Calculated properties

Y3MgAl8 (P3m1) was studied in DFT (r2SCAN), where its absorption cross section per unit volume of a small sphere in water from 400 to 700 nm equals 11 μm²/μm³ and its absorption cross section per unit volume of a small sphere in water from 700 to 1350 nm equals 4.4 μm²/μm³.
YPd9Al2 (P4/mmm) was studied in DFT (r2SCAN), where its absorption cross section per unit volume of a small sphere in water from 400 to 700 nm equals 14 μm²/μm³ and its absorption cross section per unit volume of a small sphere in water from 700 to 1350 nm equals 5.1 μm²/μm³.
Within DFT (r2SCAN), C15 TiFe2 (Fd-3m) is found to have an absorption cross section per unit volume of a small sphere in water from 400 to 700 nm of 13 μm²/μm³ and an absorption cross section per unit volume of a small sphere in water from 700 to 1350 nm of 3.3 μm²/μm³.
Within r²SCAN+rVV10, Ba3SiBr2 (Immm) is found to have an absorption cross section per unit volume of a small sphere in water from 400 to 700 nm of 18 μm²/μm³ and an absorption cross section per unit volume of a small sphere in water from 700 to 1350 nm of 7.2 μm²/μm³.
Within DFT (r2SCAN), Ca2Zn3Ga4Al (P-4m2) is found to have an absorption cross section per unit volume of a small sphere in water from 400 to 700 nm of 11 μm²/μm³ and an absorption cross section per unit volume of a small sphere in water from 700 to 1350 nm of 5.9 μm²/μm³.
Within DFT (r2SCAN), Ti8C3Sb2N3 (P-3m1) is found to have an absorption cross section per unit volume of a small sphere in water from 400 to 700 nm of 19 μm²/μm³ and an absorption cross section per unit volume of a small sphere in water from 700 to 1350 nm of 4.3 μm²/μm³.
MoNiRhPt (I-4m2) was studied in DFT (r2SCAN), where its absorption cross section per unit volume of a small sphere in water from 400 to 700 nm equals 5.6 μm²/μm³ and its absorption cross section per unit volume of a small sphere in water from 700 to 1350 nm equals 2.7 μm²/μm³.
Ta2RhCu (P4mm) was studied in DFT (r2SCAN), where its absorption cross section per unit volume of a small sphere in water from 400 to 700 nm equals 9.2 μm²/μm³ and its absorption cross section per unit volume of a small sphere in water from 700 to 1350 nm equals 5.0 μm²/μm³.